Calculated properties

- Cs2InCl5 (#123), +1% [100] uniaxial strain, lateral dimensions fixed: LDA (remark: doubtful: the pseudopotential, basis or grid may have caused an error) electron effective mass 1.02 m_e
- C18H4F4N4S4 (#2), external pressure of 3 GPa: rVV10 electron effective mass 1.43 m_e